DFT results

rev-vdW-DF2 gives RhO(hfac)* → RhO* + hfac* on the Rh(211) surface (hfac: hexafluoroacetylacetonate) (remark: the barrier may be too low, as DFT didn't follow the whole path; the saddle is mainly another motion than the bond's breaking) a Rh-O distance in the transition state (breaking bond) of 3.68 Å, a magnitude of the transition state's imaginary frequency (rigid slab) of 30 cm-1, a net Bader charge on the adsorbate in the transition state of -1.27 e and a zero-point correction to the forward barrier of -0.01 eV.

rev-vdW-DF2 gives the reaction Rh(CH3C(O)CHC(CH2)O)* → Rh* + CH3C(O)CHC(CH2)O* on Si-terminated MnP-type RhSi(011) (axes b < a < c) a Rh-O distance in the transition state (breaking bond) of 3.07 Å, a magnitude of the transition state's imaginary frequency (rigid slab) of 115 cm-1, a net Bader charge on the adsorbate in the transition state of -2.05 e and a zero-point correction to the forward barrier of -0.02 eV.

rev-vdW-DF2 predicts that the reaction Rh(CH3C(O)CC(CH3)O)(acac)2* → Rh(acac)2* + CH3C(O)CC(CH3)O* on Al/Rh-terminated RhAl(110) (acac: acetylacetonate) (remark: the barrier may be too low, as DFT didn't follow the whole path; the barrier may be far too high, as the path may not begin at the reactant's lowest pose; the saddle is mainly another motion than the bond's breaking) has a Rh-O distance in the transition state (breaking bond) of 3.02 Å, a magnitude of the transition state's imaginary frequency (rigid slab) of 54 cm-1, a net Bader charge on the adsorbate in the transition state of -2.94 e and a zero-point correction to the forward barrier of -0.05 eV.